First-principles data

Formula & Symmetry & Case & Method & Calculated smallest valence-to-conduction band gap at the same k-point [eV] & experiment \\
\hline
orthorhombic ordered Ga$_{0.5}$Al$_{0.5}$As & Pmn2$_1$ & (1 0 0) surface, 8.0 Å film & HSE06@PBE & 1.804 & - \\
rock-salt RbBr & Fm-3m & (110) surface, 9.9 Å film & PBE0@PBE & 5.624 & bulk RbBr (rock salt, Fm-3m): band gap = 7.2 eV (mostly low-temperature values) \\
CdTe & - & (110) film, about 12 Å thick, with S for the outermost Te & r²SCAN & 1.192 & - \\
chalcopyrite MgSnAs2 & I-42d & - & GLLB-SC & 1.159 & - \\
CuPt-ordered GaP$_{0.5}$As$_{0.5}$ & R3m & (11$\bar{2}$0) surface, 4.0 Å film & PBEsol+D3 & 1.856 & GaP0.5As0.5 (alloy, F-43m): smallest direct gap = 2.04 eV (polycrystal, 1e+17 carriers per cm³, 300 K, electroreflectance) \\
orthorhombic ordered InSe$_{0.75}$S$_{0.25}$ & Pmn2$_1$ & 2D sheet, 2 layers & r2SCAN+D4 & 1.584 & - \\
tetragonal zircon BiVO4 & I41/amd & (110) surface, 5.2 Å film & PBE & 3.192 & - \\
orthorhombic HfPbS$_3$ & Pnma & (0 1 0) surface, 7.6 Å film & HSE06 & 2.763 & - \\